Relaxed structures from a DFT study of V at the Σ9 (114)[1-10] symmetric tilt grain boundary in bcc Mo

They can include metastable forms and reference structures, such as a clean host or a free molecule. Learned potentials proposed many of the starting structures, and made any amorphous part.

A periodic cell (143 Mo and 1 V atoms, net moment 1.2 μB), relaxed in r2SCAN with the first 20 atoms held:
144
Lattice="8.9117 0 0 0 9.4523 0 0 0 27.2938" pbc="T T T"
Mo 1.114 3.699 0.082
Mo 5.57 3.699 0.082
Mo 3.342 8.425 0.082
Mo 7.798 8.425 0.082
Mo 1.114 1.07 0.304
Mo 5.57 1.07 0.304
Mo 3.342 5.796 0.304
Mo 7.798 5.796 0.304
Mo 3.342 3.192 1.466
Mo 7.798 3.192 1.466
Mo 1.114 7.918 1.466
Mo 5.57 7.918 1.466
Mo 3.342 0.528 25.355
Mo 7.798 0.528 25.355
Mo 1.114 5.255 25.355
Mo 5.57 5.255 25.355
Mo 3.342 3.078 26.033
Mo 7.798 3.078 26.033
Mo 1.114 7.804 26.033
Mo 5.57 7.804 26.033
Mo 3.342 0.625 2.091
Mo 7.798 0.625 2.091
Mo 1.114 5.351 2.09
Mo 5.57 5.352 2.09
Mo 1.115 2.663 2.864
Mo 5.571 2.663 2.863
Mo 3.343 7.388 2.863
Mo 7.799 7.388 2.863
Mo 1.116 0.062 3.559
Mo 5.571 0.062 3.56
Mo 3.344 4.788 3.56
Mo 7.799 4.788 3.56
Mo 3.343 2.131 4.352
Mo 7.799 2.131 4.352
Mo 1.115 6.858 4.353
Mo 5.571 6.857 4.352
Mo 1.115 4.256 5.052
Mo 5.571 4.256 5.053
Mo 3.344 8.982 5.053
Mo 7.799 8.982 5.053
Mo 1.115 1.625 5.818
Mo 5.571 1.626 5.817
Mo 3.344 6.352 5.817
Mo 7.799 6.352 5.817
Mo 3.343 3.736 6.531
Mo 7.799 3.736 6.531
Mo 1.115 8.462 6.531
Mo 5.571 8.463 6.531
Mo 3.343 1.091 7.325
Mo 7.798 1.091 7.325
Mo 1.115 5.818 7.326
Mo 5.571 5.818 7.326
Mo 1.114 3.205 8.03
Mo 5.57 3.206 8.031
Mo 3.341 7.932 8.031
Mo 7.8 7.932 8.031
Mo 1.114 0.581 8.788
Mo 5.57 0.579 8.784
Mo 3.341 5.305 8.785
Mo 7.799 5.305 8.785
Mo 3.343 2.7 9.503
Mo 7.798 2.7 9.503
Mo 1.115 7.425 9.501
Mo 5.571 7.425 9.502
Mo 3.341 0.037 10.29
Mo 7.8 0.038 10.29
Mo 1.115 4.764 10.293
Mo 5.571 4.766 10.297
Mo 1.115 2.167 11.004
Mo 5.572 2.158 10.997
Mo 3.344 6.89 11
Mo 7.8 6.89 11
Mo 3.356 4.194 11.711
Mo 7.787 4.194 11.711
Mo 1.115 8.915 11.714
Mo 5.572 8.921 11.711
Mo 3.342 1.639 12.386
Mo 7.802 1.64 12.386
Mo 1.116 6.357 12.386
Mo 5.572 6.376 12.387
Mo 1.117 1.003 13.729
Mo 5.572 1.018 13.728
Mo 3.343 5.75 13.736
Mo 7.802 5.75 13.736
Mo 5.568 3.647 13.904
V 1.113 3.651 13.899
Mo 3.346 8.379 13.93
Mo 7.789 8.379 13.932
Mo 3.339 1.545 15.11
Mo 7.801 1.545 15.109
Mo 1.114 6.266 15.116
Mo 5.57 6.278 15.108
Mo 1.113 8.825 15.736
Mo 5.569 8.831 15.741
Mo 3.355 4.109 15.751
Mo 7.784 4.109 15.751
Mo 1.113 2.074 16.501
Mo 5.569 2.059 16.507
Mo 3.342 6.79 16.513
Mo 7.796 6.79 16.513
Mo 1.113 4.664 17.203
Mo 5.569 4.663 17.195
Mo 3.34 9.392 17.203
Mo 7.798 9.391 17.202
Mo 3.343 2.598 17.999
Mo 7.796 2.598 17.998
Mo 1.114 7.323 18
Mo 5.57 7.322 17.998
Mo 1.113 0.475 18.694
Mo 5.569 0.472 18.7
Mo 3.34 5.199 18.705
Mo 7.8 5.199 18.705
Mo 1.114 3.098 19.463
Mo 5.57 3.099 19.461
Mo 3.34 7.826 19.464
Mo 7.799 7.826 19.463
Mo 3.342 0.988 20.175
Mo 7.798 0.988 20.175
Mo 1.114 5.713 20.175
Mo 5.57 5.713 20.173
Mo 3.342 3.632 20.972
Mo 7.799 3.632 20.971
Mo 1.115 8.358 20.971
Mo 5.57 8.359 20.97
Mo 1.114 1.518 21.676
Mo 5.57 1.518 21.677
Mo 3.343 6.245 21.679
Mo 7.798 6.245 21.679
Mo 1.115 4.143 22.43
Mo 5.57 4.142 22.43
Mo 3.343 8.869 22.43
Mo 7.798 8.869 22.43
Mo 3.342 2.021 23.148
Mo 7.798 2.021 23.148
Mo 1.114 6.747 23.147
Mo 5.57 6.748 23.147
Mo 3.343 4.681 23.938
Mo 7.798 4.681 23.937
Mo 1.115 9.408 23.938
Mo 5.571 9.407 23.936
Mo 1.115 2.558 24.647
Mo 5.571 2.557 24.648
Mo 3.343 7.284 24.649
Mo 7.799 7.284 24.649

A slab (143 Mo and 1 V atoms), relaxed in r2SCAN with the first 20 atoms held:
144
Lattice="8.9117 0 0 0 9.4523 0 0 0 38.85" pbc="T T F"
Mo 3.34 0.533 18.124
Mo 7.796 0.533 18.124
Mo 1.112 5.259 18.124
Mo 5.568 5.259 18.124
Mo 3.34 3.082 18.81
Mo 7.796 3.082 18.81
Mo 1.112 7.808 18.81
Mo 5.568 7.808 18.81
Mo 1.112 3.729 20.151
Mo 5.568 3.729 20.151
Mo 3.34 8.455 20.151
Mo 7.796 8.455 20.151
Mo 1.112 1.107 20.379
Mo 5.568 1.107 20.379
Mo 3.34 5.833 20.379
Mo 7.796 5.833 20.379
Mo 3.34 3.213 21.536
Mo 7.796 3.213 21.536
Mo 1.112 7.939 21.536
Mo 5.568 7.939 21.536
Mo 1.112 1.05 6.496
Mo 5.567 1.05 6.497
Mo 3.34 5.776 6.496
Mo 7.795 5.776 6.496
Mo 1.11 3.509 7.136
Mo 5.566 3.509 7.136
Mo 3.338 8.235 7.136
Mo 7.794 8.235 7.136
Mo 3.338 1.496 7.759
Mo 7.794 1.496 7.759
Mo 1.11 6.222 7.759
Mo 5.566 6.222 7.759
Mo 3.339 4.136 8.453
Mo 7.795 4.136 8.453
Mo 1.111 8.862 8.454
Mo 5.567 8.862 8.454
Mo 1.111 2.075 9.287
Mo 5.567 2.075 9.287
Mo 3.339 6.801 9.287
Mo 7.795 6.801 9.287
Mo 1.11 4.683 10.005
Mo 5.566 4.683 10.005
Mo 3.338 9.409 10.005
Mo 7.794 9.409 10.005
Mo 3.339 2.57 10.749
Mo 7.795 2.57 10.749
Mo 1.111 7.296 10.749
Mo 5.567 7.296 10.749
Mo 1.111 0.455 11.473
Mo 5.567 0.455 11.473
Mo 3.339 5.181 11.473
Mo 7.795 5.181 11.473
Mo 1.111 3.089 12.248
Mo 5.567 3.089 12.248
Mo 3.339 7.815 12.248
Mo 7.795 7.815 12.248
Mo 3.339 0.99 12.961
Mo 7.795 0.99 12.961
Mo 1.111 5.716 12.961
Mo 5.567 5.716 12.961
Mo 3.339 3.628 13.724
Mo 7.795 3.628 13.724
Mo 1.111 8.354 13.724
Mo 5.567 8.354 13.724
Mo 1.112 1.517 14.447
Mo 5.567 1.517 14.447
Mo 3.34 6.243 14.447
Mo 7.795 6.243 14.447
Mo 1.112 4.141 15.204
Mo 5.568 4.141 15.204
Mo 3.34 8.867 15.204
Mo 7.796 8.867 15.204
Mo 3.341 2.019 15.926
Mo 7.796 2.019 15.926
Mo 1.113 6.745 15.926
Mo 5.569 6.745 15.926
Mo 3.341 4.676 16.703
Mo 7.797 4.676 16.703
Mo 1.113 9.402 16.703
Mo 5.569 9.402 16.703
Mo 1.113 2.556 17.424
Mo 5.569 2.556 17.424
Mo 3.341 7.282 17.424
Mo 7.797 7.282 17.424
Mo 3.34 0.647 22.167
Mo 7.796 0.647 22.168
Mo 1.111 5.374 22.165
Mo 5.569 5.374 22.164
Mo 1.113 2.684 22.931
Mo 5.569 2.684 22.932
Mo 3.341 7.41 22.931
Mo 7.797 7.41 22.931
Mo 1.112 0.084 23.63
Mo 5.569 0.084 23.63
Mo 3.34 4.808 23.633
Mo 7.796 4.808 23.632
Mo 3.339 2.155 24.424
Mo 7.795 2.155 24.424
Mo 1.111 6.881 24.423
Mo 5.567 6.881 24.423
Mo 1.11 4.278 25.132
Mo 5.568 4.278 25.132
Mo 3.339 9.004 25.134
Mo 7.795 9.004 25.137
Mo 1.11 1.647 25.885
Mo 5.568 1.647 25.885
Mo 3.339 6.37 25.884
Mo 7.795 6.372 25.883
Mo 7.795 3.75 26.608
Mo 3.339 3.752 26.6
Mo 1.109 8.482 26.594
Mo 5.569 8.482 26.594
Mo 3.339 1.111 27.384
Mo 7.795 1.125 27.398
Mo 1.111 5.835 27.384
Mo 5.566 5.835 27.384
Mo 1.102 3.228 28.101
Mo 5.574 3.228 28.101
Mo 7.794 7.948 28.098
Mo 3.338 7.956 28.101
Mo 1.1 0.622 28.843
Mo 5.575 0.622 28.843
Mo 3.338 5.341 28.843
Mo 7.793 5.324 28.843
Mo 3.339 2.731 29.553
V 7.795 2.741 29.55
Mo 1.109 7.459 29.553
Mo 5.568 7.459 29.553
Mo 3.338 0.065 30.395
Mo 7.795 0.075 30.38
Mo 1.104 4.785 30.383
Mo 5.574 4.785 30.384
Mo 1.099 2.154 31.063
Mo 5.578 2.153 31.063
Mo 3.339 6.873 31.087
Mo 7.794 6.876 31.082
Mo 7.794 4.142 31.669
Mo 3.337 4.157 31.702
Mo 1.113 8.893 31.704
Mo 5.564 8.893 31.704
Mo 3.339 1.716 32.343
Mo 7.794 1.709 32.318
Mo 1.109 6.439 32.343
Mo 5.569 6.439 32.343

A slab (143 Mo and 1 V atoms), relaxed in r2SCAN with the first 20 atoms held:
144
Lattice="8.9117 0 0 0 9.4523 0 0 0 38.85" pbc="T T F"
Mo 3.34 0.533 18.124
Mo 7.796 0.533 18.124
Mo 1.112 5.259 18.124
Mo 5.568 5.259 18.124
Mo 3.34 3.082 18.81
Mo 7.796 3.082 18.81
Mo 1.112 7.808 18.81
Mo 5.568 7.808 18.81
Mo 1.112 3.729 20.151
Mo 5.568 3.729 20.151
Mo 3.34 8.455 20.151
Mo 7.796 8.455 20.151
Mo 1.112 1.107 20.379
Mo 5.568 1.107 20.379
Mo 3.34 5.833 20.379
Mo 7.796 5.833 20.379
Mo 3.34 3.213 21.536
Mo 7.796 3.213 21.536
Mo 1.112 7.939 21.536
Mo 5.568 7.939 21.536
Mo 1.112 1.049 6.497
Mo 5.568 1.049 6.497
Mo 3.339 5.775 6.497
Mo 7.795 5.775 6.497
Mo 1.11 3.508 7.137
Mo 5.566 3.508 7.137
Mo 3.338 8.234 7.137
Mo 7.794 8.234 7.137
Mo 3.338 1.495 7.76
Mo 7.794 1.495 7.76
Mo 1.11 6.221 7.76
Mo 5.566 6.221 7.76
Mo 3.34 4.136 8.454
Mo 7.795 4.136 8.454
Mo 1.111 8.862 8.454
Mo 5.567 8.862 8.454
Mo 1.111 2.075 9.287
Mo 5.567 2.075 9.287
Mo 3.339 6.801 9.287
Mo 7.795 6.801 9.287
Mo 1.11 4.682 10.006
Mo 5.566 4.682 10.006
Mo 3.338 9.408 10.006
Mo 7.794 9.408 10.006
Mo 3.339 2.569 10.75
Mo 7.795 2.569 10.75
Mo 1.111 7.295 10.75
Mo 5.567 7.295 10.75
Mo 1.111 0.455 11.474
Mo 5.567 0.455 11.474
Mo 3.339 5.181 11.474
Mo 7.795 5.181 11.474
Mo 1.111 3.088 12.248
Mo 5.567 3.088 12.248
Mo 3.34 7.814 12.248
Mo 7.795 7.814 12.248
Mo 3.339 0.99 12.961
Mo 7.795 0.99 12.961
Mo 1.111 5.716 12.961
Mo 5.567 5.716 12.961
Mo 3.339 3.628 13.724
Mo 7.795 3.628 13.724
Mo 1.111 8.354 13.724
Mo 5.567 8.354 13.724
Mo 1.112 1.516 14.448
Mo 5.568 1.516 14.448
Mo 3.34 6.242 14.448
Mo 7.795 6.242 14.448
Mo 1.112 4.14 15.204
Mo 5.568 4.14 15.204
Mo 3.34 8.867 15.204
Mo 7.796 8.867 15.204
Mo 3.341 2.019 15.926
Mo 7.796 2.019 15.926
Mo 1.113 6.745 15.926
Mo 5.569 6.745 15.926
Mo 3.341 4.676 16.703
Mo 7.797 4.676 16.703
Mo 1.113 9.402 16.703
Mo 5.569 9.402 16.703
Mo 1.113 2.556 17.424
Mo 5.569 2.556 17.424
Mo 3.341 7.282 17.424
Mo 7.797 7.282 17.424
Mo 3.34 0.648 22.166
Mo 7.796 0.648 22.167
Mo 1.112 5.374 22.166
Mo 5.568 5.374 22.166
Mo 1.113 2.686 22.932
Mo 5.569 2.686 22.932
Mo 3.341 7.411 22.932
Mo 7.797 7.411 22.932
Mo 1.112 0.085 23.629
Mo 5.569 0.085 23.629
Mo 3.341 4.811 23.631
Mo 7.796 4.811 23.631
Mo 3.339 2.157 24.422
Mo 7.795 2.157 24.424
Mo 1.112 6.883 24.426
Mo 5.567 6.883 24.425
Mo 1.112 4.281 25.136
Mo 5.567 4.281 25.136
Mo 3.339 9.007 25.133
Mo 7.795 9.006 25.137
Mo 1.111 1.649 25.884
Mo 5.567 1.649 25.884
Mo 3.339 6.377 25.887
Mo 7.795 6.374 25.887
Mo 3.339 3.76 26.598
Mo 7.795 3.759 26.599
Mo 1.111 8.485 26.593
Mo 5.567 8.485 26.593
Mo 3.339 1.114 27.386
Mo 7.795 1.115 27.388
Mo 1.11 5.842 27.393
Mo 5.568 5.842 27.393
Mo 1.11 3.233 28.101
Mo 5.567 3.233 28.101
Mo 3.339 7.962 28.102
Mo 7.794 7.958 28.106
Mo 1.119 0.615 28.843
Mo 5.557 0.615 28.843
Mo 3.338 5.341 28.846
Mo 7.793 5.348 28.856
Mo 3.339 2.726 29.563
Mo 7.795 2.738 29.565
Mo 1.122 7.47 29.555
Mo 5.556 7.471 29.555
V 3.339 0.082 30.36
Mo 7.795 0.066 30.396
Mo 1.117 4.798 30.411
Mo 5.561 4.799 30.411
Mo 1.119 2.134 31.07
Mo 5.558 2.134 31.07
Mo 3.339 6.902 31.08
Mo 7.795 6.888 31.099
Mo 3.338 4.153 31.701
Mo 7.793 4.159 31.709
Mo 1.149 8.92 31.694
Mo 5.526 8.92 31.694
Mo 3.339 1.601 32.308
Mo 7.795 1.688 32.342
Mo 1.128 6.473 32.352
Mo 5.552 6.473 32.352

A slab (143 Mo and 1 V atoms), relaxed in r2SCAN with the first 20 atoms held:
144
Lattice="8.9117 0 0 0 9.4523 0 0 0 38.85" pbc="T T F"
Mo 3.34 0.533 18.124
Mo 7.796 0.533 18.124
Mo 1.112 5.259 18.124
Mo 5.568 5.259 18.124
Mo 3.34 3.082 18.81
Mo 7.796 3.082 18.81
Mo 1.112 7.808 18.81
Mo 5.568 7.808 18.81
Mo 1.112 3.729 20.151
Mo 5.568 3.729 20.151
Mo 3.34 8.455 20.151
Mo 7.796 8.455 20.151
Mo 1.112 1.107 20.379
Mo 5.568 1.107 20.379
Mo 3.34 5.833 20.379
Mo 7.796 5.833 20.379
Mo 3.34 3.213 21.536
Mo 7.796 3.213 21.536
Mo 1.112 7.939 21.536
Mo 5.568 7.939 21.536
Mo 1.112 1.048 6.497
Mo 5.568 1.048 6.497
Mo 3.34 5.775 6.497
Mo 7.796 5.775 6.497
Mo 1.11 3.507 7.136
Mo 5.566 3.507 7.136
Mo 3.338 8.233 7.136
Mo 7.794 8.233 7.136
Mo 3.338 1.494 7.759
Mo 7.794 1.494 7.759
Mo 1.11 6.22 7.759
Mo 5.566 6.22 7.759
Mo 3.34 4.135 8.454
Mo 7.795 4.135 8.454
Mo 1.111 8.861 8.454
Mo 5.567 8.861 8.454
Mo 1.111 2.074 9.287
Mo 5.567 2.074 9.287
Mo 3.339 6.8 9.287
Mo 7.795 6.8 9.287
Mo 1.11 4.681 10.005
Mo 5.566 4.681 10.005
Mo 3.338 9.408 10.005
Mo 7.794 9.408 10.005
Mo 3.339 2.568 10.75
Mo 7.795 2.568 10.75
Mo 1.111 7.295 10.75
Mo 5.567 7.295 10.75
Mo 1.111 0.454 11.473
Mo 5.567 0.454 11.473
Mo 3.339 5.18 11.473
Mo 7.795 5.18 11.473
Mo 1.112 3.088 12.248
Mo 5.567 3.088 12.248
Mo 3.34 7.814 12.248
Mo 7.795 7.814 12.248
Mo 3.339 0.989 12.961
Mo 7.795 0.989 12.961
Mo 1.111 5.715 12.961
Mo 5.567 5.715 12.961
Mo 3.34 3.627 13.724
Mo 7.795 3.627 13.724
Mo 1.111 8.353 13.724
Mo 5.567 8.353 13.724
Mo 1.112 1.516 14.448
Mo 5.568 1.516 14.448
Mo 3.34 6.242 14.448
Mo 7.795 6.242 14.448
Mo 1.112 4.14 15.204
Mo 5.568 4.14 15.204
Mo 3.34 8.866 15.204
Mo 7.796 8.866 15.204
Mo 3.341 2.019 15.926
Mo 7.796 2.019 15.926
Mo 1.113 6.745 15.926
Mo 5.569 6.745 15.926
Mo 3.341 4.676 16.703
Mo 7.797 4.676 16.703
Mo 1.113 9.402 16.703
Mo 5.569 9.402 16.703
Mo 1.113 2.556 17.424
Mo 5.569 2.556 17.424
Mo 3.341 7.282 17.424
Mo 7.797 7.282 17.424
Mo 3.34 0.647 22.167
Mo 7.796 0.647 22.167
Mo 1.112 5.374 22.165
Mo 5.568 5.373 22.167
Mo 1.113 2.684 22.93
Mo 5.569 2.684 22.932
Mo 3.341 7.41 22.932
Mo 7.797 7.41 22.932
Mo 1.113 0.084 23.63
Mo 5.569 0.084 23.631
Mo 3.341 4.809 23.63
Mo 7.797 4.809 23.63
Mo 3.34 2.155 24.423
Mo 7.795 2.155 24.423
Mo 1.112 6.88 24.423
Mo 5.567 6.88 24.424
Mo 1.112 4.279 25.131
Mo 5.568 4.278 25.137
Mo 3.34 9.003 25.136
Mo 7.795 9.003 25.136
Mo 1.111 1.647 25.88
Mo 5.567 1.646 25.888
Mo 3.339 6.372 25.887
Mo 7.795 6.372 25.887
Mo 3.34 3.755 26.597
Mo 7.796 3.755 26.597
Mo 1.112 8.485 26.598
Mo 5.567 8.48 26.596
Mo 3.343 1.113 27.384
Mo 7.791 1.113 27.384
Mo 1.111 5.84 27.386
Mo 5.567 5.834 27.394
Mo 1.111 3.228 28.098
Mo 5.567 3.232 28.11
Mo 3.341 7.951 28.105
Mo 7.792 7.952 28.105
Mo 1.11 0.615 28.835
Mo 5.566 0.621 28.853
Mo 3.337 5.34 28.851
Mo 7.795 5.34 28.851
Mo 3.323 2.727 29.563
Mo 7.811 2.727 29.562
Mo 1.111 7.456 29.557
Mo 5.567 7.46 29.563
Mo 3.329 0.074 30.391
Mo 7.806 0.074 30.391
Mo 1.111 4.795 30.388
Mo 5.567 4.787 30.416
V 1.11 2.136 31.025
Mo 5.566 2.147 31.1
Mo 3.335 6.879 31.096
Mo 7.799 6.879 31.096
Mo 3.303 4.141 31.704
Mo 7.83 4.14 31.704
Mo 1.11 8.947 31.702
Mo 5.566 8.899 31.714
Mo 3.295 1.691 32.334
Mo 7.841 1.691 32.334
Mo 1.111 6.461 32.349
Mo 5.567 6.449 32.353

A slab (143 Mo and 1 V atoms, net moment 2.1 μB), relaxed in r2SCAN with the first 20 atoms held:
144
Lattice="8.9117 0 0 0 9.4523 0 0 0 38.85" pbc="T T F"
Mo 3.34 0.533 18.124
Mo 7.796 0.533 18.124
Mo 1.112 5.259 18.124
Mo 5.568 5.259 18.124
Mo 3.34 3.082 18.81
Mo 7.796 3.082 18.81
Mo 1.112 7.808 18.81
Mo 5.568 7.808 18.81
Mo 1.112 3.729 20.151
Mo 5.568 3.729 20.151
Mo 3.34 8.455 20.151
Mo 7.796 8.455 20.151
Mo 1.112 1.107 20.379
Mo 5.568 1.107 20.379
Mo 3.34 5.833 20.379
Mo 7.796 5.833 20.379
Mo 3.34 3.213 21.536
Mo 7.796 3.213 21.536
Mo 1.112 7.939 21.536
Mo 5.568 7.939 21.536
V 1.112 0.988 6.491
Mo 5.567 1.057 6.492
Mo 3.341 5.787 6.496
Mo 7.794 5.786 6.496
Mo 5.567 3.513 7.128
Mo 3.316 8.253 7.146
Mo 7.817 8.252 7.147
Mo 1.11 3.53 7.154
Mo 3.361 1.5 7.778
Mo 7.772 1.5 7.778
Mo 1.11 6.202 7.755
Mo 5.566 6.23 7.756
Mo 3.339 4.143 8.453
Mo 7.795 4.143 8.454
Mo 1.111 8.846 8.481
Mo 5.567 8.858 8.453
Mo 1.111 2.074 9.255
Mo 5.567 2.074 9.277
Mo 3.344 6.799 9.29
Mo 7.79 6.799 9.289
Mo 1.111 4.691 10.009
Mo 5.566 4.681 10
Mo 3.341 9.414 10.01
Mo 7.791 9.414 10.009
Mo 1.111 7.303 10.742
Mo 5.567 7.296 10.749
Mo 3.335 2.575 10.755
Mo 7.799 2.575 10.756
Mo 1.111 0.461 11.475
Mo 5.567 0.459 11.472
Mo 3.337 5.184 11.473
Mo 7.797 5.184 11.473
Mo 1.112 3.088 12.239
Mo 5.567 3.09 12.24
Mo 3.338 7.819 12.248
Mo 7.797 7.819 12.248
Mo 3.339 0.993 12.962
Mo 7.795 0.993 12.962
Mo 1.111 5.717 12.966
Mo 5.567 5.719 12.96
Mo 3.34 3.63 13.728
Mo 7.795 3.63 13.728
Mo 1.111 8.354 13.721
Mo 5.567 8.356 13.724
Mo 1.112 1.518 14.448
Mo 5.567 1.517 14.448
Mo 3.34 6.244 14.447
Mo 7.795 6.244 14.447
Mo 1.112 4.142 15.2
Mo 5.568 4.142 15.201
Mo 3.34 8.868 15.205
Mo 7.797 8.868 15.205
Mo 3.34 2.022 15.925
Mo 7.797 2.022 15.925
Mo 1.113 6.747 15.929
Mo 5.569 6.746 15.927
Mo 3.341 4.677 16.705
Mo 7.797 4.678 16.705
Mo 1.113 9.403 16.701
Mo 5.569 9.404 16.702
Mo 1.113 2.557 17.425
Mo 5.569 2.557 17.424
Mo 3.341 7.284 17.423
Mo 7.797 7.284 17.423
Mo 3.34 0.647 22.167
Mo 7.796 0.647 22.167
Mo 1.112 5.373 22.167
Mo 5.568 5.373 22.167
Mo 1.113 2.684 22.932
Mo 5.569 2.684 22.932
Mo 3.341 7.41 22.931
Mo 7.797 7.41 22.932
Mo 1.113 0.084 23.63
Mo 5.568 0.084 23.63
Mo 3.341 4.81 23.63
Mo 7.796 4.81 23.63
Mo 3.339 2.155 24.423
Mo 7.795 2.155 24.423
Mo 1.111 6.881 24.423
Mo 5.567 6.881 24.423
Mo 1.111 4.278 25.135
Mo 5.567 4.278 25.135
Mo 3.339 9.004 25.135
Mo 7.795 9.004 25.135
Mo 1.111 1.647 25.885
Mo 5.567 1.647 25.885
Mo 3.339 6.373 25.885
Mo 7.795 6.373 25.885
Mo 3.339 3.756 26.596
Mo 7.795 3.756 26.596
Mo 1.111 8.482 26.596
Mo 5.567 8.482 26.596
Mo 3.339 1.114 27.388
Mo 7.794 1.114 27.388
Mo 1.111 5.84 27.388
Mo 5.567 5.84 27.388
Mo 1.11 3.23 28.105
Mo 5.566 3.23 28.105
Mo 3.338 7.956 28.105
Mo 7.794 7.956 28.105
Mo 1.109 0.617 28.847
Mo 5.565 0.617 28.847
Mo 3.337 5.343 28.847
Mo 7.793 5.343 28.847
Mo 3.339 2.736 29.562
Mo 7.794 2.736 29.562
Mo 1.111 7.462 29.561
Mo 5.566 7.462 29.562
Mo 3.338 0.07 30.401
Mo 7.794 0.07 30.401
Mo 1.111 4.796 30.401
Mo 5.566 4.796 30.401
Mo 1.11 2.155 31.094
Mo 5.566 2.155 31.094
Mo 3.338 6.881 31.094
Mo 7.794 6.881 31.094
Mo 3.337 4.173 31.713
Mo 7.793 4.173 31.713
Mo 1.109 8.899 31.713
Mo 5.565 8.899 31.713
Mo 3.338 1.714 32.356
Mo 7.794 1.714 32.356
Mo 1.11 6.441 32.356
Mo 5.566 6.441 32.356

A slab (144 Mo and 1 V atoms, net moment 1.9 μB), relaxed in r2SCAN with the first 20 atoms held:
145
Lattice="8.9117 0 0 0 9.4523 0 0 0 38.85" pbc="T T F"
Mo 3.34 0.533 18.124
Mo 7.796 0.533 18.124
Mo 1.112 5.259 18.124
Mo 5.568 5.259 18.124
Mo 3.34 3.082 18.81
Mo 7.796 3.082 18.81
Mo 1.112 7.808 18.81
Mo 5.568 7.808 18.81
Mo 1.112 3.729 20.151
Mo 5.568 3.729 20.151
Mo 3.34 8.455 20.151
Mo 7.796 8.455 20.151
Mo 1.112 1.107 20.379
Mo 5.568 1.107 20.379
Mo 3.34 5.833 20.379
Mo 7.796 5.833 20.379
Mo 3.34 3.213 21.536
Mo 7.796 3.213 21.536
Mo 1.112 7.939 21.536
Mo 5.568 7.939 21.536
V 7.796 3.087 5.747
Mo 1.121 1.118 6.478
Mo 5.558 1.117 6.479
Mo 3.338 5.694 6.493
Mo 7.795 5.65 6.481
Mo 1.093 3.552 7.064
Mo 5.586 3.551 7.065
Mo 3.338 8.242 7.147
Mo 7.793 8.246 7.154
Mo 3.338 1.509 7.746
Mo 7.795 1.486 7.763
Mo 1.12 6.21 7.765
Mo 5.556 6.21 7.766
Mo 3.338 4.151 8.476
Mo 7.795 4.154 8.499
Mo 1.118 8.85 8.453
Mo 5.56 8.85 8.453
Mo 1.116 2.068 9.295
Mo 5.562 2.068 9.295
Mo 3.338 6.8 9.275
Mo 7.794 6.806 9.262
Mo 1.118 4.679 10.003
Mo 5.559 4.679 10.002
Mo 3.338 9.404 9.999
Mo 7.795 9.408 10.016
Mo 3.339 2.564 10.746
Mo 1.114 7.299 10.74
Mo 5.565 7.299 10.741
Mo 7.795 2.564 10.757
Mo 1.113 0.453 11.468
Mo 5.565 0.453 11.468
Mo 3.339 5.185 11.485
Mo 7.795 5.185 11.485
Mo 3.34 7.814 12.242
Mo 7.795 7.817 12.238
Mo 1.11 3.089 12.251
Mo 5.568 3.088 12.251
Mo 3.339 0.991 12.957
Mo 7.795 0.994 12.963
Mo 1.111 5.714 12.96
Mo 5.567 5.714 12.96
Mo 3.34 3.626 13.727
Mo 7.796 3.627 13.729
Mo 1.111 8.353 13.723
Mo 5.569 8.353 13.723
Mo 1.111 1.515 14.444
Mo 5.568 1.515 14.444
Mo 3.34 6.244 14.453
Mo 7.796 6.243 14.453
Mo 1.113 4.142 15.205
Mo 5.568 4.141 15.205
Mo 3.341 8.866 15.203
Mo 7.796 8.864 15.204
Mo 3.341 2.018 15.926
Mo 7.797 2.018 15.928
Mo 1.114 6.746 15.925
Mo 5.568 6.746 15.925
Mo 3.341 4.676 16.703
Mo 7.797 4.677 16.701
Mo 1.114 9.401 16.704
Mo 5.568 9.401 16.704
Mo 1.113 2.556 17.423
Mo 5.569 2.556 17.423
Mo 3.341 7.282 17.428
Mo 7.797 7.282 17.427
Mo 3.34 0.647 22.167
Mo 7.796 0.647 22.167
Mo 1.112 5.373 22.167
Mo 5.568 5.373 22.167
Mo 1.113 2.684 22.931
Mo 5.569 2.684 22.931
Mo 3.341 7.41 22.932
Mo 7.797 7.41 22.932
Mo 1.113 0.084 23.63
Mo 5.568 0.084 23.63
Mo 3.341 4.81 23.63
Mo 7.796 4.81 23.63
Mo 3.339 2.155 24.423
Mo 7.795 2.155 24.423
Mo 1.111 6.881 24.423
Mo 5.567 6.881 24.423
Mo 1.111 4.278 25.135
Mo 5.567 4.278 25.135
Mo 3.339 9.004 25.135
Mo 7.795 9.004 25.135
Mo 1.111 1.647 25.885
Mo 5.567 1.647 25.885
Mo 3.339 6.373 25.885
Mo 7.795 6.373 25.885
Mo 3.339 3.756 26.596
Mo 7.795 3.756 26.596
Mo 1.111 8.482 26.596
Mo 5.567 8.482 26.596
Mo 3.339 1.114 27.388
Mo 7.795 1.114 27.388
Mo 1.111 5.84 27.388
Mo 5.567 5.84 27.388
Mo 1.11 3.23 28.105
Mo 5.566 3.23 28.105
Mo 3.338 7.956 28.105
Mo 7.794 7.956 28.105
Mo 1.109 0.617 28.847
Mo 5.565 0.617 28.847
Mo 3.337 5.343 28.847
Mo 7.793 5.343 28.847
Mo 3.339 2.736 29.561
Mo 7.795 2.736 29.561
Mo 1.111 7.462 29.561
Mo 5.566 7.462 29.561
Mo 3.338 0.07 30.401
Mo 7.794 0.07 30.401
Mo 1.111 4.796 30.401
Mo 5.566 4.796 30.401
Mo 1.11 2.155 31.093
Mo 5.566 2.155 31.093
Mo 3.338 6.881 31.093
Mo 7.794 6.881 31.093
Mo 3.337 4.173 31.713
Mo 7.793 4.173 31.713
Mo 1.109 8.899 31.713
Mo 5.565 8.899 31.713
Mo 3.338 1.714 32.356
Mo 7.794 1.714 32.356
Mo 1.111 6.44 32.356
Mo 5.566 6.44 32.356
